{"formula": "Al₂Ca₃Te₆", "sg": "R3", "case": "-2% (0001) biaxial strain", "xc": "PBEsol", "elastic strain energy [meV per atom]": 4.838, "avg. in-plane stress (+ = tension) [GPa]": -1.107}
{"formula": "cubic boron monoarsenide", "case": "-0.8% [110] uniaxial strain", "xc": "mBEEF", "elastic strain energy [meV per atom]": 0.947, "uniaxial stress σ (positive in tension) [GPa]": -2.704}
{"formula": "boron nitride", "sg": "Fmm2", "case": "shear strain of +3% between the [100] and [010] directions", "xc": "rVV10", "elastic strain energy [meV per atom]": 0.264, "shearing stress [GPa]": 0.307}
{"formula": "fluorite-type strontium dichloride", "sg": "Fm3̄m", "case": "-0.8% [110] uniaxial strain", "xc": "r2SCAN+D3(BJ)", "elastic strain energy [meV per atom]": 0.188, "uniaxial stress σ (positive in tension) [GPa]": -0.267}